DFT results

[r2SCAN+rVV10] AgMnBr₃ (No. 12), (010) slab, 12.2 Å film (remark: doubtful: the result may have an error that comes from the set-up or the analysis): maximum local spin moment = 4.619 μB
[MACE-MPA-0 (machine-learned potential)] Ga2Ti2O7 (P21/c) (remark: without LO-TO splitting): highest Γ-point phonon frequency = 955 cm-1
[r2SCAN] ZrTi₂GeO₈ (No. 21), neutral titanium-on-zirconium antisite, 72-atom cell, from the pure elements (remark: doubtful: two programs disagree under PBEsol): defect formation enthalpy ΔHf = 0.8 eV
[WC] Al, (10-11) film, about 11 Å thick, with In for the outermost Al: WF = 3.8 eV
[r2SCAN] Ca₂MgGa₃Al₄ (No. 115), neutral magnesium-on-calcium antisite, 30-atom cell: mean radial shift ⟨Δr⟩ of the defect's first neighbours (negative if inward) = -0.014 Å, largest atomic shift in the host crystal = 0.085 Å
[r2SCAN] In₅AlAs₃Sb₃ (No. 38), substitutional tin impurity at the arsenic site (next to 6 In), 1 in 12 (remark: doubtful: this method may have relaxed the cell to another structure than the given one): electronic DOS in a window of about ±0.4 eV centered on the Fermi energy = 0.358 states/eV per atom
[HSE06] Rh₂Al₅ (No. 194), substitutional zinc impurity at the aluminum site (next to 8 Al and 4 Rh), 1 in 20: electronic DOS in a window of about ±0.4 eV centered on the Fermi energy = 0.188 states/eV per atom
[r2SCAN+D3(BJ)-ATM] Cs2Rb2OBr2 (I4/mmm), neutral Li interstitial, 35-atom cell, from the pure elements (remark: doubtful: it includes the strain energy of another functional's geometry): defect formation enthalpy ΔHf = 0.7 eV